Simulation summary

Crystal & Space group & System & Method & Remark & Calculated smallest direct gap [eV] \\
\hline
SnGe$_{4}$S$_{2}$Se$_{3}$ & R3m & (11-20) surface, film 7.8 angstroms in thickness & DFT-HSE06 & doubtful: the cells may differ in a second way, such as a distortion that only some of them made, so their differences needn't come from the stated change & 1.379 \\
Ti3Pt2NiSi3 & P3m1 & - & DFT-HSE06 & - & 1.810 \\
TlCdFBr2 & P21/m & sheet, 2 layers & DFT-HSE06 & - & 4.256 \\
BaCdOS & - & film with its surfaces parallel to the (11-20) planes, ~8 Å thick, indexed on the ordered crystal's axes, outermost Ba replaced by Pb & HISS+SOC & - & 3.792 \\